| crystal | system | method | remark | result |
|---|---|---|---|---|
| V_W near the a-Al2O3/1L-WSe2 interface | 3.2 Å into the monolayer WSe2 from interface 2, at a site bonded to 6 Se | HSE06+D3(BJ) | one site in one model; includes a wider rearrangement of the stack; the carrier is trapped on other atoms nearby; not converged with the cell's size; a broken-symmetry spin state; this method missed its lab check | E(-1/-3) − Ev, 1L-WSe2 1.01 eV; depth of the (-1/-3) trap level below the conduction band edge of monolayer WSe2 0.74 eV; (-1/-3) charge transition level above the VBM of amorphous Al2O3 3.20 eV; separation between the amorphous Al2O3 conduction-band edge and the -1/-3 trap level, EC − Et 2.24 eV |
| V_O near the interface of amorphous HfO2 deposited on monolayer WSe2 | 4.6 Å into the amorphous HfO2 from interface 1, at a site bonded to 4 Hf | r²SCAN+rVV10 | one site in one model; a metastable level in HSE06; the same calculation in HSE06 missed its lab check | E(+1/0) − Ev, 1L-WSe2 1.33 eV |
| missing W atom near the interface between an h-BN overlayer and monolayer WSe2 | 3.2 Å into the monolayer WSe2 from interface 2, at a site bonded to 6 Se | r²SCAN+rVV10 | one site in one model; includes a wider rearrangement of the stack; the carrier is trapped on other atoms nearby; not converged with the cell's size; the same calculation in HSE06 missed its lab check | E(0/-1) − Ev, 1L-WSe2 0.46 eV; E(-1/-2) − Ev, 1L-WSe2 1.08 eV |